First-principles data

compound & system & method & remark & result \\
\hline
Bi(0001)/fluorite-structured PbF$_2$(111) & - & r2SCAN+rVV10 & - & equilibrium interface separation d$_{eq}$ 2.76 Å \\
TiN(001) on Ru-ended RuSi(111) (caesium chloride structure) & - & r2SCAN+rVV10 & - & separation work 2.60 J/m²; metal–substrate work of adhesion W$_a$ (not exceeding 2σ_metal) 2.60 J/m²; equilibrium interface separation d$_{eq}$ 1.80 Å \\
film of I$\bar{4}$2d AgInTe$_2$(001) on P$\bar{4}$m2 HgCdTe$_2$(001) [zincblende (100)] & - & r2SCAN+rVV10 & - & ideal work of adhesion 1.37 J/m²; minimum film–substrate interatomic distance 2.78 Å; dipole-induced energy shift at the interface -0.07 eV \\
NiSi$_2$ on an AlGaN$_2$(10$\bar{1}$0) substrate & - & r2SCAN with HSE06 band edges & this method failed its lab check & electron barrier height 1.60 eV; hole barrier height 2.58 eV \\
In0.125Al0.25Ga0.625As0.4375P0.5625/GaAs on GaAs(001) & - & HSE06+SOC & - & conduction band offset ΔE$_c$ (positive if lower in In$_{0.125}$Al$_{0.25}$Ga$_{0.625}$As$_{0.4375}$P$_{0.5625}$) -0.268 eV; valence band offset ΔE$_v$ (positive if lower in GaAs) -0.340 eV; calculated band gap of In$_{0.125}$Al$_{0.25}$Ga$_{0.625}$As$_{0.4375}$P$_{0.5625}$ 1.913 eV; calculated band gap of GaAs 1.304 eV \\
P63/mmc Hf(10-11) on Ibam V6Si5(010) & - & r2SCAN+rVV10 & - & ideal work of separation (W$_{sep}$) 4.48 J/m²; shortest distance across the interface 2.61 Å; interfacial contact potential -0.63 eV \\
Ge_Ga at the Au(001)/GaAs(001) interface & 1.56×10¹⁴ atoms/cm² & r2SCAN & the reference site may not be converged; an idealized interface; this method failed its lab check on Si and Ge & segregation energy from bulk GaAs -0.93 eV \\
amorphous Ho0.7Tb0.3O1.5 on GaN & - & r2SCAN with hybrid band edges & a learned potential made the glass; 4f levels left out & hole barrier height 1.021 eV \\
Pm-3m TbZn(110) on I-43d Bi4Ge3O12(110) & - & r2SCAN+rVV10 & - & shortest distance across the interface 2.11 Å; dipole-induced potential shift at the interface -0.42 eV \\
monolayer WS2 on PtTe & - & r2SCAN+rVV10 with HSE06 band edges & this method failed a lab check: a barrier's change between two contacts, against spectra & electron barrier height 1.018 eV; hole barrier height 1.049 eV \\
Sr on an AlN(000$\bar{1}$) substrate & - & r2SCAN & - & interfacial energy 1.24 J/m² \\
Nb(110)/rock salt-structured ZrN(001) & - & r2SCAN+rVV10 & - & separation work 3.17 J/m²; metal–substrate work of adhesion W$_a$ (not exceeding 2σ_metal) 3.17 J/m²; Young–Dupré contact angle 74 °; equilibrium interface separation d$_{eq}$ 2.21 Å \\